| compound | symmetry | system | functional | remark | isotropic ²⁷Al hyperfine coupling a [MHz] | axial ²⁷Al hyperfine coupling b (A∥ = a + 2b) [MHz] |
|---|---|---|---|---|---|---|
| α-Al₂O₃ | R3̄c, #167 | point defect Ru_Al, charge 0, spin 1/2, about C3 symmetry, nucleus: Al with 6 O at 1.85 to 1.97 Å, 2.81 Å from the atom with the most spin, mean of 3 alike | HSE06 | the isotropic part lacks core polarization | 4.95 | 0.79 |
| wurtzite AlN | P63mc | Ga on Al's site next to a vacancy of Al, charge -1, spin 1, about C1 symmetry, nucleus: Al with 4 N at 1.87 to 1.89 Å, 1.87 Å from the atom with the most spin | HSE06 | the isotropic part lacks core polarization | -14.0 | 0.58 |